amorphous InGaZnO4 of low density (4.75 g/cm³), O atom (bonded to 1 In, 1 Ga and 1 Zn; 2.90 Å from the defect) at an O vacancy holding one H (charge +1; as H on metal; the missing O was bonded to 2 In, 1 Ga and 1 Zn; nearest metals Ga at 2.0 Å, In at 2.0 Å, In at 2.5 Å, Zn at 2.8 Å and Zn at 3.5 Å) by r2SCAN meta-GGA (remark: such values missed their lab check; a learned potential made the glass) → ¹⁷O QCC (C_Q) 6.43 MHz, EFG asymmetry parameter η 0.32